First-principles data

According to MS-PBEl, tetragonal CaPdAl$_6$ [P4/mmm] has a volume of 20 Å^3/atom.
According to HSE, tetragonal ordered Mg$_{0.25}$Cd$_{0.75}$ [I4/mmm] (fixed MgAg$_3$ cell) has a calculated bandgap energy of 0.0 eV. In the lab, unstrained Mg0.25Cd0.75 (DO_19, P63/mmc) shows a band gap of 0 eV (a metal, no gap).